Computed values

1. a-In–Ga–Zn–O with cation ratio In:Ga:Zn = 2:1:3, Ga atom (neighbours O at 1.80, 1.87 and 1.88 Å; H at 1.61 Å; nearest metal Zn at 2.88 Å; 1.61 Å from the defect) at interstitial H (charge -1; as H on metal; nearest metals Ga at 1.6 Å, In at 2.1 Å, In at 2.9 Å, Zn at 3.4 Å and Ga at 3.7 Å): LAK on r2SCAN geometries (remark: such values missed their lab check; a learned potential made the glass; usually not the lowest form at this charge; includes a lasting rearrangement of the glass) quadrupole coupling C_Q of ⁷¹Ga -9.7 MHz, field-gradient asymmetry η 0.66